First-principles data

With DFT (r2SCAN), we obtain for RuSi [Pm-3m] (under a constant hydrostatic pressure of 4 GPa, in shear on (110) along [001], other stresses relaxed, stress and strain counted from the hydrostatic state) a lowest phonon frequency on a small supercell's q-grid at shear strain γ = 7% (zone-center acoustic modes omitted, negative for an unstable mode) of 3.60 THz and a lowest phonon frequency on a small supercell's q-grid at shear strain γ = 10.5% (zone-center acoustic modes omitted, negative for an unstable mode) of 2.15 THz.

With DFT (r2SCAN), we obtain for GaSb [F-43m] (in compression along [111], other stresses relaxed) (remark: past the first instability in r2SCAN) a lowest phonon frequency at 16% compressive strain (small-supercell wavevectors, translational modes excluded, negative if imaginary) of -0.41 THz and a lowest phonon frequency at 18% compressive strain (small-supercell wavevectors, translational modes excluded, negative if imaginary) of -0.71 THz.